Simulation summary

3C-silicon carbide (F-43m, cubic), beryllium atom occupying a carbon lattice site (Be_C), relaxed off-site Be, interstitial–vacancy-like configuration, defect charge +4
functional: r2SCAN
minimum principal value of the onsite force-constant tensor Φii of the beryllium atom: 9.1 eV/Å²
on-site IFC of Be (intermediate axis): 12.7 eV/Å²
largest eigenvalue of the on-site force-constant matrix of Be: 12.7 eV/Å²

indium gallium zinc oxide (R3m, rhombohedral), beryllium atom occupying a zinc lattice site (Be_Zn), ordered approximant, zero net defect charge
functional: HSE06
minimum principal value of the onsite force-constant tensor Φii of the beryllium atom: 9.5 eV/Å²
on-site IFC of Be (intermediate axis): 9.5 eV/Å²
largest eigenvalue of the on-site force-constant matrix of Be: 10.0 eV/Å²

carbon (Fd-3m, cubic), substitutional beryllium atom (Be_C), charge state -2
functional: HSE06
remark: from a small supercell, whose images affect the defect strongly
isotropic on-site force constant of Be: 33.3 eV/Å²

zinc-blende Ge0.5Si0.5, beryllium atom occupying a germanium lattice site (Be_Ge), ordered structure, -2 charge state
functional: r2SCAN
isotropic on-site force constant of Be: 9.7 eV/Å²